Calculated properties

SnMgLiNaSe4 (P21) by r²SCAN+rVV10 => G 10 GPa, Young's modulus E 27 GPa
NbRhO4 (100) surface (I41md) by r²SCAN => IP 6.29 eV
HfLi2Te3 (10-1) surface (C2/m) by r²SCAN+rVV10 => E_surf 0.44 J/m^2
vanadyl molybdate (Pnma) by r²SCAN => E_f -2.28 eV/atom
SnZr18C17 (P-31m) by r²SCAN => mass density 6.65 g/cc, E_coh 7.39 eV/atom, density of states at the Fermi level 0.167 per eV per atom
PtMg (100) surface (P4/mmm) by r²SCAN => WF 4.06 eV
Sn2Hf5B8 (P-6m2) by GGA-PBEsol => mean atomic volume 12.3 Å³/atom
Mo5P6 (P-6m2) by r²SCAN => E_f -0.66 eV/atom
Zn7GeS8H8Cl8 (P1) by HSE => calculated min. direct gap 4.43 eV, calculated band-gap energy (incl. SOC) 4.42 eV
AlCuBPN4 (100) surface (I-4) by r²SCAN+rVV10 => E_surf 2.71 J/m^2
Rb2MgH4 (Pnma) by r²SCAN => G 7 GPa, Young's modulus E 19 GPa
Ca3MgSnTe5 (P3m1) by r²SCAN => E_f -1.38 eV/atom